According to ωB97M-V//r2SCAN+rVV10, the reaction Ti* + H(Me2amd)(g) → Ti(Me2amd)* + H* (on O) (Me2amd = N,N'-dimethylacetamidinate) at a top Ti atom (originally bonded to 5 O) on bare anatase TiO2(101) (1.55 nm² cell) (remark: not checked against measurements; a state may be metastable) has a reaction energy of the ligand's uptake of -1.10 eV. At the r2SCAN meta-GGA level, vacancy-assisted molybdenum migration in CoSi2 (Fm-3m) (substitutional on the Co site, paired with V_Co) (remark: not checked against measurements; a structure wasn't relaxed in its final electronic state; an upper bound; activation energies built on it missed their lab check) shows a migration barrier (in all three dimensions) of 2.41 eV and a top of the highest hop in which the guest moves (above the lowest guest-vacancy pair) of 1.28 eV. According to r2SCAN+rVV10, Pca2₁ HfO2 with 6.25% Yb on cation sites, compensated by vacancies on 1.56% of O sites (fully relaxed Hf30Yb2O63 supercell, one special quasi-random structure) has a density of 10.424 g/cm³ and an effective polar phonon frequency of 307 cm-1. According to B2GP-PLYP-D3(BJ)//ωB97X-D3(BJ), H⁺ fragment ion production via e⁻ + CH3CHF2 → CHF2CH2 + H⁺ + 2e⁻ in the gas phase (parent molecule: 1,1-difluoroethane) (remark: this method's mean absolute error is over its lab check's limit) has a thermochemical threshold energy at 0 K of 17.94 eV. According to rev-vdW-DF2//r2SCAN+rVV10, the reaction O-H* + MoO2Br2 → O-MoOBr2(OH)* on OH/NH-covered β-Si3N4(0001), with 6.0 OH nm⁻² and 6.0 NH nm⁻² (1.50 nm² of surface per supercell) (remark: not checked against measurements; the slab has a lower form) has a reaction energy (from the separated reactants to the adsorbed products) of -0.36 eV. According to rev-vdW-DF2//r2SCAN+rVV10, the reaction Zn(py)* + 2 F* → Zn vacancy + ZnF2(py)(g) (py = pyridine) at a top Zn atom (originally bonded to 5 F) on ZnF2(110) (1.65 nm² cell) (remark: not checked against measurements) has a desorption energy of the etch product of 3.61 eV. At the r2SCAN+rVV10 level, the reaction O-H* + Ru(acac)3 → O-Ru(acac)2* + Hacac (Ru(acac)3 = tris(acetylacetonato)ruthenium) on amorphous WO3 with 4.1 OH/nm² (model of the native oxide on W) (1.46 nm² of surface per supercell) (remark: this method missed its lab check on barriers; a higher saddle may lie on the way; an unconfirmed saddle; one patch of a glass that a learned potential made) shows an activation barrier (from the adsorbed state) of 0.69 eV and a transition-state energy (relative to the separated reactants) of -0.79 eV. According to DFT-LDA, Gd,Nb-codoped polar orthorhombic ZrO2 (Pca2₁) with 6.25% Gd and 6.25% Nb on the cation sites (no applied stress, Zr28Gd2Nb2O64 quasirandom supercell (one configuration), homogeneous reversal via polar-spacer layer interchange) (remark: not checked against measurements) has a switching barrier of 30.9 meV per formula unit, an energy of the reversed state relative to the start, with the dopants left in place of -1.7 meV per formula unit and a spontaneous polarization (half the charge switched along c) of 56.1 μC/cm². According to r2SCAN+rVV10, the band of the rock of SiH3 bonded to Si (2 modes per cell) at the reacting site after the step Si2H6(g) → Si2H5* + H* (at two bonded surface atoms (bare Ge and bare Ge)) on Ge(110) covered with hydrogen except at the reacting site (computational cell 1.4 nm² in area) (remark: the product may have lower forms) has a harmonic wavenumber (intensity-weighted mean) of 498 cm-1 and a harmonic wavenumber with D in place of H of 371 cm-1. At the PBE0-D3(BJ)//ωB97X-D3(BJ) level, the gas-phase bond fission of SnOI yielding SnI + O (remark: not checked against measurements) shows a bond dissociation energy at 0 K of 3.32 eV. At the r2SCAN meta-GGA level, an ordered substitutional alloy with Te occupying 1/16 of the Si sites in Si (Fd-3m) (neutral Si15Te supercell, space group F-43m, (111)[11-2] shear, all other stress components relaxed) (remark: on a k-mesh that may miss the band edges) shows a calculated band gap (from the highest filled to the lowest empty level, so zero if the guest adds carriers, at 14% shear strain) of 0.00 eV, a calculated band gap (from the highest filled to the lowest empty level, so zero if the guest adds carriers, at 17.5% shear strain) of 0.00 eV, a calculated band gap (from the highest filled to the lowest empty level, so zero if the guest adds carriers, at 21% shear strain) of 0.00 eV, a calculated band gap (from the highest filled to the lowest empty level, so zero if the guest adds carriers, at 24.5% shear strain) of 0.00 eV, a calculated band gap (from the highest filled to the lowest empty level, so zero if the guest adds carriers, at 28% shear strain) of 0.00 eV and a calculated band gap (from the highest filled to the lowest empty level, so zero if the guest adds carriers, at 31.5% shear strain) of 0.00 eV. At the harmonic transition-state theory on RPBE//rev-vdW-DF2 level, the reaction Al(CH3CH(CH2)CH3)2* + TiBr4* → Al(CH3CH(CH2)CH3)2Br* + TiBr3* on Al-terminated γ-TiAl(110) (remark: may include the slab's own magnetism; the program warned about an electronic state; close to its periodic image, so may depend on the cell's size; a lower minimum lies just before the saddle) shows a log10 of the forward rate constant in s⁻¹ (200 °C, per site at unit coverages) of 8.8, a log10 of the forward rate constant in s⁻¹ (300 °C, per site at unit coverages) of 9.5 and a log10 of the forward rate constant in s⁻¹ (400 °C, per site at unit coverages) of 10.0.